| Compound | Case | Method | Remark | Zr 3d5/2 core ionization energy (relative to the vacuum level of the surface with no adsorbate, calibrated using one experimental peak) [eV] |
|---|---|---|---|---|
| hydroxylated (-111) face of monoclinic-phase ZrO2 bearing 4.5 bridging OH groups per square nanometer | surface Zr atom (bonded to 7 O, and to N of the adsorbate; 1.2 Å below the adsorbate-free surface's top heavy atom) beside the adsorbed product of the step O-H* + SiH2(NEt2)2 → O-SiH2(NEt2)* + HNEt2, areal coverage of 0.75 per square nanometer | HSE06 ΔSCF on r²SCAN+rVV10 geometries | its lab check passed, but had no case like this; its calibration, in a metal, may not carry over; the product may have lower forms; less sure for a transition metal in a compound | 186.56 |